Compound & Symmetry & Case & Method & Remark & Result \\
\hline
monoclinic GaSb11 & Cm & - & LDA & doubtful & density of electronic states g(E) within roughly 0.4 eV on either side of the Fermi level 0.328 states/eV per atom \\
monoclinic ordered W0.75Mo0.25HfSi2 & Pm & - & PBEsol & - & density of electronic states g(E) within roughly 0.4 eV on either side of the Fermi level 0.579 states/eV per atom \\
hexagonal TiSSe & P63mc & - & GFN1-xTB (tight binding) & doubtful: it relaxed to a cell whose proportions differ from the given one's by over 8% & density of electronic states g(E) within roughly 0.4 eV on either side of the Fermi level 0.821 states/eV per atom; relative energy taking the P-6m2 atomic ordering with 0% unlike-species pairs as zero -7.209 meV/atom \\
Al3B3N4Sb2 & P3m1 & - & revTPSS & doubtful & density of electronic states g(E) within roughly 0.4 eV on either side of the Fermi level 0.165 states/eV per atom \\
orthorhombic Ru3IrO8 & Cmmm & -1% biaxial strain in the (010) plane & WC & - & density of electronic states g(E) within roughly 0.4 eV on either side of the Fermi level 0.544 states/eV per atom \\
tetragonal TiV4Si3 & I4/mcm & - & PBE & doubtful: the average over energy may be far from the value at the Fermi level itself, and can even change the other way & density of electronic states g(E) within roughly 0.4 eV on either side of the Fermi level 0.854 states/eV per atom \\
rhombohedral Ru2CoNiSi8 & R3m & at 12 GPa & PBEsol & - & density of electronic states g(E) within roughly 0.4 eV on either side of the Fermi level 0.324 states/eV per atom \\
Co3NiSi8 & C2/m & +0.5% uniaxial strain along [010] & r2SCAN & - & density of electronic states g(E) within roughly 0.4 eV on either side of the Fermi level 0.263 states/eV per atom; E_strained − E_unstrained 0.239 meV/atom; uniaxial stress σ (positive in tension) 1.151 GPa \\
TaNSe & P21/c & - & r2SCAN & - & density of electronic states g(E) within roughly 0.4 eV on either side of the Fermi level 0.109 states/eV per atom \\
monoclinic TaSi5C6 & Pm & - & BLYP & - & density of electronic states g(E) within roughly 0.4 eV on either side of the Fermi level 0.212 states/eV per atom \\
rhombohedral GeBiTe2 & R-3m & - & PBEsol & - & density of electronic states g(E) within roughly 0.4 eV on either side of the Fermi level 0.451 states/eV per atom \\
orthorhombic TaMoSe4 & Pmmn & - & LDA & doubtful & density of electronic states g(E) within roughly 0.4 eV on either side of the Fermi level 0.473 states/eV per atom \\